According to HISS, tin at the silicon position (Sn(Si)) in α-quartz SiO2 (total magnetization (μB): 0 for q = 0, 1 for q = -1) (remark: the same atoms are lower as another defect; one vibration describes it poorly; such values missed their lab check) has a Huang–Rhys factor in charge state 0, starting from the geometry of charge state -1 of 93, an effective phonon energy ħΩ in charge state 0, along the 0/-1 configuration coordinate of 22 meV, a Huang–Rhys factor in charge state -1, starting from the geometry of charge state 0 of 55, an effective phonon energy ħΩ in charge state -1, along the 0/-1 configuration coordinate of 27 meV and a full width at half maximum of the emission band at 0 K for hole capture at charge -1 of 0.65 eV.